Calculated properties

formula, symmetry, case, method, remark, result
rutile-type IrO₂(1 0 0) surface, -, film 4.5 angstroms in thickness, PBEsol, -, density of states within about 0.2 eV of the Fermi level 0.872 states/eV per atom
AgTh₂(1 0 1) surface, I4/mcm, film 11.3 angstroms in thickness, r2SCAN, -, density of states within about 0.2 eV of the Fermi level 1.273 states/eV per atom
BaSr, Cmmm, "(010) surface, 16.8 Å film", revPBE+D3(BJ), -, density of states within about 0.2 eV of the Fermi level 1.161 states/eV per atom
ordered Zr₀.₅Ti₀.₅N(0 1 0) surface, Pmmn, film 8.8 angstroms in thickness, r2SCAN, -, density of states within about 0.2 eV of the Fermi level 0.403 states/eV per atom
NiRuErSi₂(1 0 0) surface, I4̄m2, film 4.0 angstroms in thickness, PBE, -, density of states within about 0.2 eV of the Fermi level 1.503 states/eV per atom; spin polarisation near the Fermi level -59.27 %; largest spin moment on one atom 2.501 μB
CuSnO2, P4mm, "sheet, 1 layer", vdW-DF, doubtful, density of states within about 0.2 eV of the Fermi level 0.254 states/eV per atom
TiWO₄, Cmmm, -, optB88-vdW, -, density of states within about 0.2 eV of the Fermi level 0.642 states/eV per atom
Co₂RhAl(1 1 0) surface, Pmmm, film 4.2 angstroms in thickness, LDA, -, density of states within about 0.2 eV of the Fermi level 1.065 states/eV per atom; spin polarisation near the Fermi level -53.25 %; largest spin moment on one atom 1.495 μB
delta′-LiAl3, Pm-3m, "(111) surface, 7.0 Å film", PBE+D3, doubtful, density of states within about 0.2 eV of the Fermi level 0.448 states/eV per atom
GeSb, Fm-3m, -, PBEsol, -, density of states within about 0.2 eV of the Fermi level 0.487 states/eV per atom; mean Fermi velocity 14.54 10⁵ m/s
MoP(112̄0) surface, P6̄m2, film 8.1 angstroms in thickness, optB88-vdW, -, density of states within about 0.2 eV of the Fermi level 0.971 states/eV per atom
ZrHfN(1 0 0) surface, Pmn2₁, film 8.2 angstroms in thickness, PBE, -, density of states within about 0.2 eV of the Fermi level 0.808 states/eV per atom
CrBiS₂Br₂, Pmm2, -, r2SCAN, -, density of states within about 0.2 eV of the Fermi level 0.171 states/eV per atom; spin polarisation near the Fermi level 99.40 %; largest spin moment on one atom 3.128 μB
Pd₂ThH₂(112̄0) surface, P6/mmm, film 6.9 angstroms in thickness, PBEsol, -, density of states within about 0.2 eV of the Fermi level 0.612 states/eV per atom
PdFe(112̄0) surface, R3̄m, film 9.3 angstroms in thickness, LDA, -, density of states within about 0.2 eV of the Fermi level 0.881 states/eV per atom; spin polarisation near the Fermi level -65.96 %; largest spin moment on one atom 3.113 μB
delta1-MoN(112̄0) surface, -, film 8.5 angstroms in thickness, LDA, -, density of states within about 0.2 eV of the Fermi level 0.627 states/eV per atom